DFT results

Calculations on a neutral aluminum monovacancy (V_{Al}) (site 1 of 2) in triclinic Al4 Ni3 in P-1, no. 2 (35 atoms/cell) with PBE yield an electronic DOS in a window of about ±0.4 eV centered on the Fermi energy of 0.524 states/eV per atom. Calculations on substitutional vanadium on the tantalum site in trigonal N3 Ta1 Ti1 Zr1 in P3m1, no. 156 (1 out of 4) with vdW-DF-C09 yield an electronic DOS in a window of about ±0.4 eV centered on the Fermi energy of 0.401 states/eV per atom, a spin polarization around the Fermi energy of 1.90 %, a net μ_spin per cell of 0.483 Bohr magnetons and a highest spin moment of any atom of 0.621 Bohr magnetons. With PBE, we obtain for substitutional gold on the silver site (Au_{Ag}) (14-fold site) in rhombohedral Ag4 In1 Mg3 in R-3m, no. 166 (1 out of 16) an electronic DOS in a window of about ±0.4 eV centered on the Fermi energy of 0.255 states/eV per atom. With r2SCAN, we obtain for substitutional strontium on the barium site (Sr_{Ba}) in tetragonal barium manganese arsenide in I4/mmm, no. 139 (1 out of 5) an electronic DOS in a window of about ±0.4 eV centered on the Fermi energy of 0.079 states/eV per atom, a net μ_spin per cell of 0.000 Bohr magnetons and a highest spin moment of any atom of 3.791 Bohr magnetons. Calculations on a neutral silicon monovacancy (V_{Si}) (next to 4 C) in trigonal C3 Ge1 Si3 Sn1 in P3m1, no. 156 (32 atoms/cell) with GFN1-xTB (tight binding) yield an electronic DOS in a window of about ±0.4 eV centered on the Fermi energy of 0.204 states/eV per atom. With PBEsol, we obtain for monoclinic Al6 Mo1 Ti1 in C2/m, no. 12 an electronic DOS in a window of about ±0.4 eV centered on the Fermi energy of 0.310 states/eV per atom. Calculations on a neutral osmium-on-aluminum antisite (Os_{Al}) (site 5 of 7) in triclinic Al13 Os4 in P-1, no. 2 (34 atoms/cell) with r2SCAN yield an electronic DOS in a window of about ±0.4 eV centered on the Fermi energy of 0.223 states/eV per atom. With LAK, we obtain for substitutional cadmium on the aluminum site (Cd_{Al}) in orthorhombic Al1 B4 Mg1 in Immm, no. 71 (1 out of 4) an electronic DOS in a window of about ±0.4 eV centered on the Fermi energy of 0.149 states/eV per atom.